Calculated properties

HSE06 hybrid DFT gives a sheet of ZnBi2Te4 (on the lattice of MnBi2Te4) an ionization energy of 5.35 eV.